- trigonal Mo2 S1 Se3 (P3m1, #156): DFT-LDA calculated band-gap energy 0.6 eV
- orthorhombic Nb1 Re1 S8 W2 (Pmm2, #25), ε_biax = -2.4% in the (010) plane: GFN1-xTB (tight binding) (remark: doubtful: it relaxed to a cell whose proportions differ from the given one's by over 8%) calculated band-gap energy 0.0 eV
- TaWSe2Te2 (P-6m2): MS2 calculated band-gap energy 0.0 eV
- rhombohedral Au3 Co3 Sn2 (R-3m, #166): r2SCAN+rVV10 calculated band-gap energy 0.0 eV
- MoSeTe, sheet, +2.4% biaxial strain in its plane: GGA-PBE calculated band-gap energy 1.0 eV
- Sn4S5Se3, sheet, +0.5% uniaxial strain in its plane, at right angles to a shortest lattice vector: HSEsol calculated band-gap energy 1.7 eV
- tetragonal Al3 As1 Sb2 (I-4m2, #119): r²SCAN calculated band-gap energy 1.3 eV
- orthorhombic PtSi (Pnma), -4.5% biaxial strain in the (001) plane: GGA-PBE calculated band-gap energy 0.0 eV; vs measured: unstrained PtSi (B31, Pnma): band gap 0 eV (a metal, no gap)